First-principles data

MgNiSnO(PO4)2 (Pnma, #62) by r2SCAN+U -> Bader partial charge averaged over Mg sites 1.80 e, Bader partial charge averaged over Ni sites 1.40 e, Bader partial charge averaged over Sn sites 2.67 e, Bader partial charge averaged over P sites 3.89 e, Bader partial charge averaged over O sites -1.52 e
β-niobium hemicarbide by r2SCAN -> free-carrier plasma energy without interband screening 3.20 eV, minimum principal-axis bare plasma energy ħω_p,min 2.99 eV, position of the lowest plasmon resonance 21.80 eV, solar absorptance of an opaque sample 45 %, daylight transmission at 10 nm thickness 19 %, hyperbolic window width 0.00 eV
Ni2TiTe3 (P21/m, #11) by r2SCAN+rVV10 -> DOS at the Fermi level (SOC included) 0.66 per eV per atom
BaMgBe2F8 (C2/m, #12) by r2SCAN -> ΔEf -3.78 eV atom⁻¹